Calculated properties

| Crystal | Symmetry | Case | Functional | Remark | Result | expt. |
|---|---|---|---|---|---|---|
| tin molybdenum sulfide SnMoS4 | Pmmn | 2D sheet, 1-layer slab | PBE+D3(BJ) | - | workfunction 5.9 eV | - |
| monoclinic HfO2 | P21/c | (010) surface, 7.8 Å film | DFT (PBE) | - | ionization energy 3.8 eV | - |
| kalsilite (AlKSiO4) | P63 | Sb-on-Si substitution (Sb_Si), 1 in every 6 substituted | DFT (r2SCAN) | - | net spin magnetic moment per cell 1.002 Bohr magnetons; largest single-site spin moment (m_max) 0.179 Bohr magnetons | - |
| ordered Mg0.5Cd0.5AlInS4 | Imm2 | - | LAK | doubtful: it includes the strain energy of another functional's geometry | ΔHf -1.1 eV per atom | - |
| CsCl-type InPd | - | (110)-oriented surface, 13.8 Å slab | DFT (PBEsol) | - | workfunction 4.6 eV | - |
| B3N2P | P3m1 | S substituting for P, 1 in 4 | r²SCAN+rVV10 | - | electronic DOS in a window of about ±0.4 eV centered on the Fermi energy 0.085 states/eV per atom | - |
| ordered In0.25Ga0.25Al0.5Sb | R3m | (11-20)-oriented surface, 11.0 Å slab | DFT (PBEsol) | - | ionization energy 4.7 eV | - |
| CaFCl | P63/mmc | (11-20)-oriented surface, 3.9 Å slab | SevenNet-l3i5 (machine-learned potential) | - | surface formation energy 0.3 J/m² | - |
| β-gallium oxide | - | - | SevenNet-0 (machine-learned potential) | - | ΔHf -1.9 eV per atom | formation enthalpy -259.9 kcal/mol (298 K) |
| FeLa2O2S2 | C2/m | (010)-oriented surface, 7.8 Å slab | DFT (PBEsol) | - | ionization energy 2.8 eV | - |
| gallium aluminum phosphide Ga2AlP3 | Imm2 | - | GFN1-xTB (tight binding) | - | volume 22 Å^3/atom | - |
| GaAlAsSb | R3m | neutral Sb vacancy, 28-atom cell, from the pure elements | PET-MAD-S 1.6 (machine-learned potential) | - | defect formation enthalpy ΔHf 2.9 eV | - |
| K2WO4 | C2/m | - | DFT (r2SCAN) | - | mean W–neighbor distance (4 nearest neighbors) 1.792 angstrom | - |
| ordered Sr0.5Ca0.5TiO3 | I-42m | neutral Sr-on-Ca antisite (Sr_Ca), 40-site supercell | DFT (PBEsol) | - | average displacement of first-nearest-neighbor atoms away from the defect site 0.064 angstrom; maximum host-atom displacement 0.103 angstrom | - |
| GePbCSn | P3m1 | (11-20)-oriented surface, 4.0 Å slab | DFT (LDA) | - | theoretical band-gap energy 0.4 eV | - |
| ZnCdGeSiO6 | R3 | Ga substituting for Si, 1 in 4 | DFT (PBE) | - | net spin magnetic moment per cell 0.999 Bohr magnetons; largest single-site spin moment (m_max) 0.076 Bohr magnetons | - |